Calculated properties

Calculations on a-Hf0.63Si0.31Al0.06O1.97 with DFT-r2SCAN (remark: a learned potential made the glass) yield a static dielectric constant ε_0 of 11.468.
Calculations on amorphous hafnium aluminum lanthanum oxynitride (Al/(Hf+Al+La) = 0.29, La/(Hf+Al+La) = 0.21, N/(N+O) = 0.11) with DFT-r2SCAN (remark: a learned potential made the glass) yield a static dielectric constant ε_0 of 19.057.